DFT-r2SCAN run on rhombohedral Sr3TaNbO8 in No. 160 finished: optical absorption threshold at 10 per micron = 5.710 eV, reflectivity at 589 nm = 10.58 %, index of refraction at 589 nm = 1.964, extinction coefficient at 589 nm = 0.000, index of refraction at 193 nm = 2.573
DFT-PBEsol run on cubic Al4Sb3P in No. 215 (remark: doubtful) finished: static dielectric constant ε0 = 13.0
HISS run on rhombohedral SnSb2Te4 in No. 166, Te-site S (STe) (3-fold site), 1/16 substitution finished: calculated maximum bandgap in the neighbourhood of the Fermi energy = 0.690 eV, calculated electronic gap between occupied and empty levels = 0.690 eV
DFT-PBEsol run on O3-type sodium titanium disulfide finished: density of states N(E) averaged over approximately EF ± 0.4 eV = 0.554 states/eV per atom
DFT-HSE06 run on MoP2 in Cmc21, As substituting for P (5-fold site), 6.25% As finished: density of states N(E) averaged over approximately EF ± 0.4 eV = 0.120 states/eV per atom
SCAN+rVV10 run on monoclinic BaSrGeS4 in No. 11 (remark: doubtful: it includes the strain energy of another functional's geometry) finished: ΔEf = -1.74 eV atom⁻¹
WC run on monoclinic Au8CuGe2 in No. 12, neutral N interstitial defect (N_i), 33-atom cell, μi = μi(pure element) (remark: doubtful: it includes the strain energy of another functional's geometry) finished: ΔEf = 2.08 eV
DFT-HSE06 run on tetragonal Y5CuGa4 (1 1 0) in No. 123, 9.8 Å thick film finished: calculated E_gap = 0.00 eV
DFT-PBEsol run on monoclinic Zr4Co3NiSi4 in No. 6 finished: ΔEf = -0.95 eV atom⁻¹
DFT-r2SCAN run on Pt5Ni4, (001) film, about 8 Å thick ({210} on the underlying cubic axes), with Au for the outermost Ni finished: net spin moment = 0.37 μB/atom
rMS-RPBEl run on orthorhombic Mo3VSe8 in No. 25, neutral missing Mo atom (Va_Mo) (site 3 of 3), 24-atom cell, μi = μi(pure element) (remark: doubtful: it includes the strain energy of another functional's geometry) finished: ΔEf = 5.33 eV
AM05 run on NbVP in P31m, W substituting for V, 1 in 9 (remark: doubtful: it includes the strain energy of another functional's geometry) finished: substitutional energy = 1.02 eV